DFT results

Ag2 Cu1 Mg1 [I4/mmm, #139], +2.4% isotropic strain within the (110) plane
functional: HSE06 hybrid DFT
min. optical phonon freq. at Γ (imag. as negative): 77.77 1/cm

Cd2 Mg1 Se2 Te1 [Cm, #8]
functional: GGA-PBEsol
min. optical phonon freq. at Γ (imag. as negative): 39.36 1/cm
orientation-averaged phonon thermal conductivity at 300 K: 4.237 W m-1 K-1
direction-averaged lattice contribution to the thermal conductivity at 300 K with every element isotopically pure: 4.300 W m-1 K-1

Au1 Cu1 Pd2 V6 [Amm2, #38], -1% [001] uniaxial strain
functional: GGA-PBEsol
min. optical phonon freq. at Γ (imag. as negative): 72.30 1/cm

C2 Zr3 [P-3m1, #164]
functional: HSE06 hybrid DFT
min. optical phonon freq. at Γ (imag. as negative): 122.1 1/cm